Computed values

When Ba2TiSnO6 in P4/mmm, no. 123 ([100] axis strained by +1.5%, remaining dimensions unchanged) is calculated with DFT-PBEsol, the energy relative to the unstrained cell is 2.394 meV/atom and the uniaxial stress, positive in tension is 4.065 GPa.
We ran DFT-PBE on gamma-CuBr in F-43m and found that its calculated band gap is 0.54 eV. When CuBr (F-43m) is measured, the band gap is 2.94 eV (298 K).
When alpha-tungsten monocarbide is calculated with DFT (r2SCAN), the density of states within about 0.2 eV of the Fermi level is 0.129 states/eV per atom.
When A-type Y2O3 in P-3m1 is calculated with mBJ, the calculated band gap is 5.54 eV. When Y2O3 (cubic, Ia-3) is measured, the band gap is 5.6 eV.